First-principles data

According to r²SCAN-D4//ωB97X-D3(BJ), dissociative electron capture by gaseous CoCl2(PH3) to form the CoCl2⁻ anion and neutral PH3 (remark: not checked against measurements) has a 0 K thermochemical threshold energy of -1.73 eV. At the PBE0-D3(BJ)//ωB97X-D3(BJ) level, the gas-phase dissociative electron attachment e⁻ + TiCl3(NEt2) → TiCl3 + NEt2⁻ (remark: not checked against measurements) shows a 0 K thermochemical threshold energy of 2.43 eV. According to ωB97M-V//ωB97X-D3(BJ), the gas-phase ion-pair formation e⁻ + AlCl2(PH3) → AlCl(PH3)⁺ + Cl⁻ + e⁻ (remark: not checked against measurements) has a 0 K thermochemical threshold energy of 7.36 eV. According to PBE0-D3(BJ)//ωB97X-D3(BJ), the gas-phase ion-pair formation e⁻ + Mo(NtBu)Me2 → Mo(NtBu)Me⁺ + CH3⁻ + e⁻ (remark: not checked against measurements) has a 0 K thermochemical threshold energy of 8.98 eV.